ordered Ta1.5Nb1.5CN2 (Pm), biaxially strained by -1.5% in the (010) plane | PBE | lattice constant a 5.145 Å | lattice constant b 5.908 Å | lattice constant c 5.220 Å | density 10.84 g/cm³ | mean distance to the nearest neighbour 2.083 Å | shortest distance from Ta to its first shell of neighbours 2.025 Å
WZrSeTe3 (P3m1), -0.75% uniaxial deformation along [1-100] | rev-vdW-DF2 | lattice constant a 3.638 Å | lattice constant c 13.77 Å | density 7.711 g/cm³ | mean distance to the nearest neighbour 2.748 Å | shortest distance from Te to its first shell of neighbours 2.752 Å | longest distance from Te to its first shell of neighbours 2.917 Å
B2PN, sheet | PBE | lattice constant a 2.834 Å | lattice constant b 5.054 Å | mean distance to the nearest neighbour 1.564 Å | height between the outermost atoms 0.000 Å | shortest distance from N to its first shell of neighbours 1.458 Å | longest distance from N to its first shell of neighbours 1.556 Å
CuGaS2 (R-3m), biaxially strained by -1.5% in the (0001) plane | r2SCAN | lattice constant a 3.474 Å | lattice constant c 17.60 Å | density 5.347 g/cm³ | mean distance to the nearest neighbour 2.478 Å | shortest distance from Ga to its first shell of neighbours 2.471 Å | longest distance from Ga to its first shell of neighbours 2.471 Å; vs experimental value: unstrained CuGaS2 (gallite, I-42d): density 4.35 g/cm³ (calculated from X-ray cell)
LaGdCuO4 (I4mm), biaxially strained by +1.5% in the (001) plane | PBE | lattice constant a 4.023 Å | lattice constant c 12.22 Å | density 7.113 g/cm³ | mean distance to the nearest neighbour 2.195 Å | shortest distance from Cu to its first shell of neighbours 2.012 Å | longest distance from Cu to its first shell of neighbours 2.012 Å
HfCrCSi (R3m), at a pressure of 6 GPa | PBE | lattice constant a 3.091 Å | lattice constant c 18.66 Å | density 8.731 g/cm³ | mean distance to the nearest neighbour 2.188 Å
ordered SnGe0.5Si1.5N4 (Pm), biaxially strained by +2.4% in the (001) plane | PBEsol | lattice constant a 8.179 Å | lattice constant b 3.167 Å | lattice constant c 7.944 Å | density 4.673 g/cm³ | mean distance to the nearest neighbour 1.799 Å | shortest distance from Sn to its first shell of neighbours 1.968 Å
ordered W0.5Mo0.5O3 (P4mm), biaxially strained by -1.5% in the (001) plane | PBE | lattice constant a 5.251 Å | lattice constant c 4.168 Å | density 5.430 g/cm³ | mean distance to the nearest neighbour 1.808 Å | shortest distance from O to its first shell of neighbours 1.708 Å | longest distance from O to its first shell of neighbours 1.896 Å